DFT results

tetragonal Pd2CeSi2 (No. 139)
functional: hybrid DFT (HSE06)
net magnetization: 0.20 Bohr magnetons per atom

triclinic Mn2As2Se5S3 (No. 1)
functional: rev-vdW-DF2
net magnetization: 0.37 Bohr magnetons per atom

(0001) rhombohedral NiGeO3 surface (No. 148), 18.2 Å thick film
functional: DFT (r2SCAN)
net magnetization: 0.40 Bohr magnetons per atom

trigonal PtPdRuO6 (No. 149)
functional: r2SCAN+rVV10+SOC
net magnetization: 0.22 Bohr magnetons per atom

cubic CrInCs2I6 (No. 225)
functional: TPSS
remark: not the ground state
net magnetization: 0.30 Bohr magnetons per atom

LiBa2RuO6 (Fm-3m), (110) surface, 11.3 Å film
functional: DFT (r2SCAN)
net magnetization: 0.10 Bohr magnetons per atom

(001) orthorhombic NiIr2 surface (No. 62), 3.9 Å thick film
functional: DFT (LDA)
net magnetization: 0.40 Bohr magnetons per atom

tetragonal Ni2PdCoFe4 (No. 107)
functional: DFT (r2SCAN)
net magnetization: 1.92 Bohr magnetons per atom